First-principles data

- Ir2GeTe [Pmc21]: r2SCAN, with independent particles extinction coefficient k of the film at 193 nm 2.58, optical constant n of the film at a wavelength of 193 nm 2.09, film thickness required to reach an optical density of 3 at 193 nm 40 nm
- KLiMgSiS₄ [Pca2₁]: r2SCAN+rVV10 density 2.14 g cm⁻³, cohesive energy E_c 4.03 eV atom⁻¹
- D022 TaPt3 [I4/mmm]: linear response in r2SCAN e-ph coupling parameter λ from the r²SCAN meta-GGA 0.22
- Y₂TiS₅ [Pbam]: rev-vdW-DF2 E_form -1.87 eV atom⁻¹
- PrRu4B4 [P42/n], (110) surface: r2SCAN meta-GGA vacuum work function 2.95 eV
- Zr2CoGa8 [P4/mmm]: r2SCAN meta-GGA theoretical energy band gap 0.00 eV
- Tm6C2O2N [P-3m1]: r2SCAN meta-GGA (remark: 4f moments left out) magnetic moment 0.00 μB per atom
- LiCaAlN₂ [P2₁/c]: r2SCAN+rVV10 theoretical energy band gap 3.24 eV
- ScHfB₄ [C2/m]: DFT (PBEsol) density 7.56 g cm⁻³, energy relative to competing phases 4 meV atom⁻¹, electronic density of states at the Fermi level N(E_F) 0.21 per eV per atom
- CdGa₂SnP₄ [P4̄2m], temperature: 300: r2SCAN+rVV10 κ_ph ∥ c (300 K, BTE, r2SCAN) 29.21 W m⁻¹ K⁻¹
- Cs2NiTe2 [Cmmm]: HSE06 hybrid DFT theoretical energy band gap 1.53 eV
- La2Ti2O7 [P21]: r2SCAN meta-GGA E_form -3.64 eV atom⁻¹
- ScRu₂Sb [Fm3̄m]: HSE06 hybrid DFT theoretical energy band gap 0.21 eV
- Rb₇Na₃Er₄GeF₂₄ [R3]: r2SCAN+rVV10 E_form -3.58 eV atom⁻¹
- Ta₆O [C2/c]: r2SCAN meta-GGA incompressibility 227 GPa
- MgSc₄N₄ [I4/mmm]: r2SCAN meta-GGA E_form -1.86 eV atom⁻¹